r²SCAN+rVV10 gives orthorhombic Sr2HgAsP (Cmc21) a field gradient Vzz (As) of -16.9 ×10²¹ V/m², a field gradient's asymmetry (As) of 0.93, a quadrupole coupling size (As) of 127 MHz, a highest NQR line (As) of 72.0 MHz, a field gradient Vzz (P) of -7.39 ×10²¹ V/m² and a field gradient's asymmetry (P) of 0.61. r²SCAN+U gives FrUCl6 (R-3m) a nearest neighbours (U–Cl) of 2.53 Å and a nearest neighbours (Fr–Cl) of 3.79 Å. r²SCAN+rVV10 predicts that tetragonal Ge5AsTe4 (I4/mmm) has a states at the Fermi level per eV per atom of its element (Ge 4s) of 0.15, a states at the Fermi level per eV per atom of its element (Ge 4p) of 0.16, a states at the Fermi level per eV per atom of its element (As 4s) of 0.022, a states at the Fermi level per eV per atom of its element (As 4p) of 0.76, a states at the Fermi level per eV per atom of its element (Te 5s) of 0.020 and a states at the Fermi level per eV per atom of its element (Te 5p) of 0.39. r2SCAN gives tetragonal TiRh8 (I4/mmm) a formation energy of -0.3 eV/atom. r2SCAN gives tin-119 Mössbauer spectra of rhombohedral Cu3Sn (R-3m) a mean isomer shift against CaSnO3 or SnO2 of 2.20 mm/s. r2SCAN predicts that tetragonal HfZr2Zn2 (P4/mbm) has an absorption of a small sphere in water (400 to 700 nm) of 21 μm²/μm³ and an absorption of a small sphere in water (700 to 1350 nm) of 7.4 μm²/μm³. r2SCAN predicts that tetragonal Y2Ni3IrGa4 (P-4m2) has a volume of 16 Å³/atom. r2SCAN gives orthorhombic Mg4GaGe3 (Pmm2) a permittivity at 633 nm (ε1) of 13 and a permittivity at 633 nm (ε2) of 21. r2SCAN gives tetragonal Pd9In2Sb (P4/mmm) an electrons per atom (filled shells, Sb 5s) of 1.6, a band centre from the Fermi level (filled shells, Sb 5s) of -9.69 eV, an electrons per atom (filled shells, Sb 5p) of 3.0 and a band centre from the Fermi level (filled shells, Sb 5p) of -4.83 eV. r2SCAN predicts that monoclinic Sc3ZrO (Cm) has a states at the Fermi level per eV per atom of its element (Sc 3d) of 0.55, a states at the Fermi level per eV per atom of its element (Zr 4d) of 0.88 and a states at the Fermi level per eV per atom of its element (O 2p) of 0.031. r2SCAN predicts that tetragonal HfZr3Sn2 (P-4m2) has a field gradient Vzz (Hf) of -7.05 ×10²¹ V/m², a field gradient's asymmetry (Hf) of 0.07, a quadrupole coupling size (Hf) of 575 MHz, a highest NQR line (Hf) of 123 MHz, a field gradient Vzz (Sn) of -3.52 ×10²¹ V/m² and a field gradient's asymmetry (Sn) of 0.27. r2SCAN gives Ni12Sn3Si (P4/mmm) a magnetisation of 0.036 T and a spin polarisation at Fermi level of -46 %. r2SCAN predicts that tetragonal Ca2MnCu3Ge4 (P-4m2) (remark: metallic, and in good metals electrons carry most of the heat) has a bulk over shear modulus of 2.25, a longitudinal sound speed of 4.76 km/s, a transverse sound speed of 2.52 km/s, a mean sound speed of 2.81 km/s, a Debye temperature of 322 K and a minimum lattice thermal conductivity of 0.80 W/(m K). r2SCAN predicts that rhombohedral Li3YTe3 (R-3) has a r2SCAN gap without the coupling of 2.15 eV. r²SCAN+U+rVV10 predicts that triclinic Mo(SO4)2 (P-1) has a bulk over shear modulus of 1.60, a longitudinal sound speed of 3.69 km/s, a transverse sound speed of 2.16 km/s, a mean sound speed of 2.39 km/s, a Debye temperature of 303 K and a minimum lattice thermal conductivity of 0.81 W/(m K). r2SCAN gives tetragonal Pd3Pt4In (I4/mmm) an interband ε2 (0.5 eV) of 115, an interband ε2 (0.75 eV) of 66, an interband ε2 (1 eV) of 57, an interband ε2 (1.25 eV) of 43, an interband ε2 (1.5 eV) of 35 and an interband ε2 (2 eV) of 22.